DFT results

PBEsol predicts that the (010) surface of La2RhSn4 (Amm2) (11.5 Å film) has a surface energy of 1.15 J/m2.

LDA gives the (11-20) surface of Cd4ZnS4Se (#160) (4.1 Å film) (remark: doubtful: it includes the strain energy of another functional's geometry) a surface energy of 0.44 J/m2.

r²SCAN gives the (010) surface of Cd3Hg2Se2Te3 (Cm) (9.0 Å film) a surface energy of 0.22 J/m2.

MS-PBEl predicts that the (001) surface of BaIrO5 (#2) (13.2 Å film) (remark: doubtful: it includes the strain energy of another functional's geometry) has a surface energy of 0.25 J/m2.